Q: What does HSE06 give for NiAs-type NiBi (#194) (remark: not checked against measurements)?
A: The ballistic conductance per unit area across the (0001) plane is 0.777 ×10¹⁵ S/m², the ballistic conductance per unit area across the (10-10) plane is 0.809 ×10¹⁵ S/m², the ballistic conductance per unit area across the (11-20) plane is 0.834 ×10¹⁵ S/m², the ballistic conductance per unit area across the (10-11) plane is 0.787 ×10¹⁵ S/m² and the orientation-averaged ballistic conductance per unit area is 0.788 ×10¹⁵ S/m².

Q: What does r2SCAN+rVV10 give for a slab model of the monoclinic ZrO2 (110) surface (P21/c, free-standing, 8 cation layers) (5 H2O adsorbed on each surface per 39 Å² cell) (remark: not checked against measurements)?
A: The surface stress fxx (x along the 5.29 Å cell edge, tensile > 0) is 0.38 N/m, the transverse surface stress (90° to the 5.29 Å cell axis, tensile > 0) is 0.24 N/m and the magnitude of the surface stress fxy (x along the 5.29 Å cell edge) is 0.55 N/m.

Task: estimate the PBEsol ΔSCF on r2SCAN+rVV10 geometries result for a surface Ge atom (bonded to Si and 2 Ge, and to Si of the adsorbate; 0.3 Å below the adsorbate-free surface's top heavy atom) beside reacted SiMe3Cl (split into C3H9Si (on Ge) and Cl (on Si)) on bare Si0.5Ge0.5(100), with buckled dimers (p(2×2)) (coverage 0.82 per nm²) (remark: its lab check passed, but had no case like this; one random arrangement of the alloy; a 3p hole stands in for the 3d one; other products may be lower).
Answer: Ge 3d5/2 core-electron binding energy (CEBE) from the adsorbate-free substrate's vacuum level on a scale anchored to one measured line 33.87 eV and Ge 3d5/2 chemical shift referenced to the substrate's own Ge 3d5/2 line -0.06 eV

Task: estimate the r2SCAN+rVV10 result for polar orthorhombic Hf0.5Zr0.5O2 whose cation sites are 6.25% La and 6.25% Y, with 3.12% of the O sites vacant to compensate (zero stress, single Hf14Zr14La2Y2O62 SQS, lowest-energy unconstrained switching path found, 32 f.u. reversed) (remark: not checked against measurements; the saddle is unconfirmed).
Answer: ferroelectric switching barrier 68.4 meV per formula unit

Task: estimate the PBE0-D3(BJ) result for gaseous HfCp(OMe)3.
Answer: molecular dipole moment 1.31 D, HOMO level -6.97 eV, calculated E_LUMO − E_HOMO 6.74 eV, zero-point energy (ZPE) 546.5 kJ mol⁻¹, standard entropy S° at 298 K 551 J/(mol K) and calculated harmonic wavenumber of the strongest IR absorption band 1221 cm^-1

Q: What does CCSD(T)//ωB97X-D3(BJ) give for Cl + SiHCl3 → HCl + SiCl3 (abstraction, gas phase)?
A: The ΔHr(T = 298 K) is -38.8 kJ mol⁻¹.

Q: What does r2SCAN give for an O atom (bonded to 1 In, 1 Ga and 1 Zn; 3.91 Å from the defect) at interstitial H (charge +1; as a hydroxyl; nearest metals Ga at 2.5 Å, In at 2.7 Å, Zn at 3.0 Å, In at 3.2 Å and Ga at 3.6 Å) in amorphous InGaZnO4 quenched at 270 K/ps (remark: not checked against measurements; a learned potential made the glass; without the cell's charged background, about 0.2 eV higher per unit of positive charge; with the core hole its sign may differ)?
A: The initial-state O 1s core-level binding energy shift relative to the O average in the defect-free film is -0.27 eV and the initial-state contribution to the O 1s binding energy shift, referenced to the same atom with no defect present is -0.18 eV.

Task: estimate the PBEsol ΔSCF on r2SCAN+rVV10 geometries result for a C atom (bonded to 3 H and C) of intact adsorbed acetic acid on bare Si(100) p(2×2) surface with tilted dimers (at a coverage of 0.85/nm²).
Answer: C 1s core-electron binding energy (CEBE) from the adsorbate-free substrate's vacuum level on a scale anchored to one measured line 289.43 eV

Q: What does harmonic transition-state theory on RPBE//rev-vdW-DF2 give for the reaction Al(CH3)3Cl* + MoCl4* → Al(CH3)2Cl* + Mo(CH3)Cl4* on Mo(110) (remark: a pose with a barely broken bond is lower; only an estimate, as no saddle converged; a reactant or product has no intact minimum)?
A: The log10 of the forward rate constant in s⁻¹ at 200 °C, per site at unit coverages is 13.0, the log10 of the forward rate constant in s⁻¹ at 300 °C, per site at unit coverages is 12.8 and the log10 of the forward rate constant in s⁻¹ at 400 °C, per site at unit coverages is 12.7.

Q: What does LAK give for LiRuSn4 (I4/mcm) (r2SCAN structure)?
A: The ballistic conductance per unit area across the (001) plane is 0.453 ×10¹⁵ S/m², the ballistic conductance per unit area across the (100) plane is 0.268 ×10¹⁵ S/m², the ballistic conductance per unit area across the (110) plane is 0.260 ×10¹⁵ S/m², the ballistic conductance per unit area across the (101) plane is 0.352 ×10¹⁵ S/m² and the ballistic conductance per unit area across the (111) plane is 0.321 ×10¹⁵ S/m².

Q: What does binary-encounter-Bethe (BEB) theory on Hartree-Fock orbitals with an ωB97M-V threshold give for gaseous La(iPr-fmd) (name: (N,N'-diisopropylformamidinato)lanthanum) (remark: not checked against measurements; Hartree-Fock's electronic state may differ from DFT's; a ground state's spin is unsure)?
A: The total electron-impact ionization cross section at the peak is 29.2 Å² and the electron energy at the ionization cross section maximum is 65 eV.

Q: What does RPBE//rev-vdW-DF2 give for the reaction Co(iPr-dad)2(g) + SiCl4(g) → CoSi(s) + 4 CH3CHCH2(g) + 4 HCN(g) + 4 HCl(g) (iPr-dad: 1,4-diisopropyl-1,4-diazabutadiene) (remark: this method missed its lab check, putting depositions too far uphill)?
A: The reaction energy (electronic) is 6.98 eV, the Gibbs reaction energy at 200 °C, all gases at 1 bar each is -1.94 eV, the Gibbs reaction energy at 300 °C, all gases at 1 bar each is -3.57 eV and the Gibbs reaction energy at 400 °C, all gases at 1 bar each is -5.20 eV.

Q: What does r2SCAN with semicore states give for a Ga atom (bonded to 6 O at 1.87 to 2.13 Å) in amorphous Ga2O3 (defect-free, quenched sample 4) (remark: such values missed their lab check; a learned potential made the glass)?
A: The ⁷¹Ga quadrupolar coupling constant C_Q is -13.0 MHz.

Task: estimate the r2SCAN result for an O atom (neighbours Zn at 1.91 Å (which has 4 O), Zn at 2.00 Å (4 O), In at 2.15 Å (5 O), In at 2.27 Å (4 O); 2.49 Å from the defect) at an O vacancy holding one H (charge 0; as H on metal; the missing O was bonded to 1 In and 3 Zn; nearest metals In at 1.9 Å, Zn at 1.9 Å, In at 2.4 Å, In at 2.6 Å and Zn at 3.2 Å) in amorphous In-Zn-O with In:Zn = 1:2 (remark: not checked against measurements; a learned potential made the glass; it may ionize in a larger cell; this form is never the stable one in HSE06).
Answer: ¹⁷O a_iso -63.3 MHz, oxygen-17 principal hyperfine parameter A of smallest magnitude -49.8 MHz, intermediate-magnitude principal value of the ¹⁷O hyperfine tensor -50.1 MHz and principal ¹⁷O hyperfine coupling constant of largest magnitude -90.1 MHz

Q: What does r2SCAN+rVV10 give for the reaction O-H* + TiCl4 → O-TiCl3* + HCl at a full inhibitor layer of butanethiol (bound by BuSH + OH* → C4H9S* + H2O; 2.7 per nm²), less one molecule per cell, on a-TiO2 (4.1 OH/nm²) (1.46 nm² of surface per supercell) (remark: not checked against measurements; one patch of a glass that a learned potential made)?
A: The energy of the adsorbed products relative to the separated reactants is -0.62 eV and the reaction energy between isolated reactants and isolated products is -0.45 eV.

Task: estimate the RPBE on rescaled PBEsol geometries result for the step along [011] on the (100) surface of Ir (Fm-3m) (unreconstructed, one layer high, from the vicinal (11 -1 1) surface with terraces 14.9 Å wide) (remark: the same calculation in r2SCAN+rVV10 missed its lab check; not converged with the slab's thickness or the k-mesh).
Answer: step energy per repeat unit along the edge 142 meV and step energy per unit length 51.8 meV/Å